At the SevenNet-0 (machine-learned potential) level, AlIn₄P₃Sb₂ (space group Imm2) (at a pressure of 4 GPa) (remark: without LO-TO splitting) shows a highest optical phonon frequency at Γ of 390 cm⁻¹.